Calculated properties

crystal  symmetry  system  theory  remark  formation energy [eV]
ordered Ge0.9375Si0.0625  Pm, No. 6  V(Ge)⁰ defect (site 14 of 15), 32-site supercell, μ_Ge at the Ge-rich limit  PET-MAD-S 1.6 (machine-learned potential)  -  2.48
Ni1 Pd1 Si1  P31m, No. 157  Pd(Ni)⁰ defect, 27 atoms per supercell, pure elements as reference  PET-OMat-S (machine-learned potential)  -  -0.02
t-Se  -  Cu(i)⁰ defect, 27 atoms per supercell, pure elements as reference  PBE+D3(BJ)  doubtful  1.20
Cu2 Sb2 Sr1  P4/nmm, No. 129  Cu(Sb)⁰ defect (5-fold site), 30 atoms per supercell, pure elements as reference  PBE+D3  doubtful: it includes the strain energy of another functional's geometry  1.74
ordered Ba0.5Sr0.5TiO3  Cm, No. 8  V(Ti)⁰ defect (site 2 of 2), 30 atoms per supercell, pure elements as reference  GGA-PBEsol  -  14.95
Fe2 Ni3 Zn1  Pmmm, No. 47  Fe(Ni)⁰ defect (next to 4 Fe, 4 Ni and 4 Zn), 36 atoms per supercell, pure elements as reference  GGA-PBEsol  -  0.51
ordered In0.25Ga0.75Te0.5S0.5  P3m1, No. 156  S(Te)⁰ defect (site 1 of 2), 32 atoms per supercell, pure elements as reference  r²SCAN+D3(BJ)  -  -0.83
As1 In3 Sb2  P3m1, No. 156  V(In)⁰ defect (next to 3 As and 1 Sb), 24 atoms per supercell, pure elements as reference  GGA-PBEsol  -  2.78
tetragonal LaOF  -  V(F)⁰ defect, 24 atoms per supercell, pure elements as reference  SevenNet-0+D3(BJ) (machine-learned potential)  -  6.16
YSc2AlN4  R3m  neutral O interstitial, 32-atom cell, from the pure elements  GGA-PBEsol  -  0.11
BiTeI  P3m1  neutral H interstitial, 27-atom cell, from the pure elements  MACE-MPA-0+D3(BJ) (machine-learned potential)  -  0.93
SnGeSi10  Cm  neutral Ge interstitial, 36-atom cell, from the pure elements  SCAN  doubtful: it includes the strain energy of another functional's geometry  3.72
Cr2 Si2 Th1  I4/mmm, No. 139  Th(i)⁰ defect, 25 atoms per supercell, pure elements as reference  SevenNet-0 (machine-learned potential)  -  6.02
hexagonal antiperovskite LiBa3N  -  V(Li)⁰ defect, 30 atoms per supercell, pure elements as reference  PET-OMat-S (machine-learned potential)  -  0.19
Au5 Sb1  R32, No. 155  Sb(Au)⁰ defect (next to 9 Au and 3 Sb), 24-site supercell, μ_Sb at the Sb-rich limit  GGA-PBEsol  -  0.51
ScInGaN3  P3m1  neutral N interstitial, 24-atom cell, from the pure elements  PET-OMat-S (machine-learned potential)  -  2.64
As5 In6 P1  Cm, No. 8  P(As)⁰ defect (site 4 of 5), 36 atoms per supercell, pure elements as reference  DFT-LDA  doubtful: it includes the strain energy of another functional's geometry  0.07
rocksalt RbH  -  V(H)⁰ defect, 32-site supercell, μ_H at the H-rich limit  GGA-PBE  doubtful: it includes the strain energy of another functional's geometry  0.97
In1 N3 Sc1 Y1  P3m1, No. 156  Sc(Y)⁰ defect, 24 atoms per supercell, pure elements as reference  GGA-PBEsol  -  -0.24
F4 Fe1 Ni1  Cmmm, No. 65  V(F)⁰ defect (next to 1 Fe and 2 Ni), 24 atoms per supercell, pure elements as reference  AM05  -  4.36
Ga1 Lu1 O3  Cm, No. 8  V(Ga)⁰ defect (4-fold site), 30 atoms per supercell, pure elements as reference  GGA-PBEsol  doubtful  8.36
Mg1 O1  I4/mmm, No. 139  V(O)⁰ defect, 32-atom supercell at -1.2% equibiaxial strain parallel to (001), Mg-rich growth conditions  MACE-MPA-0 (machine-learned potential)  -  1.92
Al2 Ga9 In1 N12  Cm, No. 8  Al(Ga)⁰ defect (site 4 of 6), 24 atoms per supercell, pure elements as reference  GGA-PBEsol  -  -1.70
Cu2 O4 Zn1  Fddd, No. 70  F(i)⁰ defect, 28 atoms per supercell, pure elements as reference  SevenNet-l3i5 (machine-learned potential)  -  0.13